Simulation summary

r2SCAN meta-GGA gives BaBe(AsO4)F [#9] an electron occupation of the 2p subshell per oxygen atom of 5.0, an O 2p-band center vs. VBM (occupied states) of -1.91 eV, an electron occupation of the 2p subshell per fluorine atom of 5.7 and a F 2p-band center vs. VBM (occupied states) of -2.61 eV.
r2SCAN shifted to the HSE06 gap predicts that K2SeCl2F4 [#139] has a refractive index for 589 nm light polarised normal to the c axis of 1.68 and a real part of the refractive index for E ∥ c at 589 nm of 2.26.
r2SCAN+U predicts that Mo4O11 (molybdenum oxide) [#9] has an energy separation between the spin-up and spin-down valence band maxima of 0.02 eV and a conduction band edge splitting ΔE_c between spin channels of 0.04 eV.
r2SCAN meta-GGA gives BaAu2GaGe (barium gold gallium germanide) [#119] a real relative permittivity (n² − k²) at 633 nm of -4.9 and an imaginary relative permittivity (2nk) at 633 nm of 14.
r2SCAN meta-GGA gives FeCo2 intermetallic [#10] a magnetization M of 2.21 μ_B/atom.
r2SCAN meta-GGA gives ZrTiRh [P4/nmm] a spectral width of the indefinite-permittivity range of 0.00 eV and an average imaginary part of the interband relative permittivity (800–2500 nm) of 48.
r2SCAN+rVV10 shifted to the HSE06 gap gives Rb3InBi2 [Ibam] a computed onset energy in excess of the band gap E_g of 0.17 eV, an absorption threshold for vertical transitions at α = 10 μm⁻¹ of 1.46 eV, a linear absorption coefficient (direct transitions, 589 nm) of 19 per μm and a limiting efficiency of a 0.5-micrometre-thick solar cell based on the direct absorption spectrum of 18.0 %.
r2SCAN meta-GGA gives Sc2CoRhGa4 intermetallic [#38] an E_f of -0.65 eV/atom.
HSE06 hybrid DFT predicts that Ba2AgTeO6 [Fm-3m] has a computed E_gap of 0.00 eV.
r2SCAN meta-GGA gives Na2Cu(SO4)2·2H2O [#14] a shortest H–O bond length of 0.99 Å, a shortest S–O bond length of 1.47 Å, a shortest Cu–O bond length of 1.94 Å and a shortest Na–O bond length of 2.38 Å.
r2SCAN meta-GGA predicts that HfPt2Ga2 intermetallic [#59] has an interband contribution to ε_2 at 3 eV of 11 and an interband contribution to ε_2 at 5 eV of 9.9.
r2SCAN meta-GGA gives La8Co2Rh3 intermetallic [#12] a resistivity × MFP, worst axis of 47.1 ×10⁻¹⁶ Ω m².
r2SCAN + spin-orbit coupling gives InIBr [#5] a valence-band spin splitting of 140 meV, a linear spin-splitting coefficient for holes of 0.66 eV Å and a spin-orbit-induced spin splitting in the conduction band of 40 meV.
r2SCAN meta-GGA predicts that PtRh2Te2 [Ibam] has an average imaginary part of the interband relative permittivity (800–2500 nm) of 38.
r2SCAN meta-GGA gives La6Pb2C (lanthanum lead carbide) [#225] a volume per atom of 30.6 Å³/atom.
r2SCAN meta-GGA gives La6FeAl2 intermetallic [#189] a La 5d PDOS at E_F (states/eV/La atom) of 0.62, a La 4f PDOS at E_F (states/eV/La atom) of 0.073, a Fe 3d PDOS at E_F (states/eV/Fe atom) of 0.42 and an Al 3p PDOS at E_F (states/eV/Al atom) of 0.41.
r2SCAN meta-GGA predicts that SrCaAu2Zn2 intermetallic [#164] has an elastic constant C11 of 103 GPa, an elastic constant C12 of 65.6 GPa, an elastic constant C13 of 37.8 GPa, an elastic constant C33 of 54.3 GPa, an elastic constant C44 of 17.4 GPa and an elastic constant C14 of 0.9 GPa.
r2SCAN meta-GGA predicts that CaIr2O6 (calcium iridium oxide) [#162] has a m_e* of 3.70 mₑ.
r2SCAN+rVV10 predicts that BaLa2S4 (barium lanthanum sulfide) [#62] has a valence-band separation E_v1 − E_v2 of 0.00 eV.
r2SCAN meta-GGA predicts that Cu2CrSiS4 [I-42m] has an energy above the convex hull of 63 meV/atom, an atomization energy per atom of 4.09 eV/atom and a ρ of 3.82 g/cc.
r2SCAN meta-GGA predicts that Ba3CaAm2O9 (barium calcium americium oxide) [#164] has an electron occupation of the 2p subshell per oxygen atom of 4.9 and an O 2p-band center vs. VBM (occupied states) of -2.39 eV.
r2SCAN shifted to the HSE06 gap predicts that CaMgAmNbO6 [#7] has an index of refraction along b at a wavelength of 589 nm of 2.08, a n(589 nm) at 12° from c of 2.09 and an index of refraction at 589 nm along a principal axis tilted 23° from a of 2.10.
r2SCAN+rVV10 gives Au2RuF8 (gold ruthenium fluoride) [#2] a bulk elastic modulus of 29 GPa.
r2SCAN meta-GGA predicts that YPt4In4 [P63/mmc] has a N(E_F) with SOC of 0.38 per eV per atom.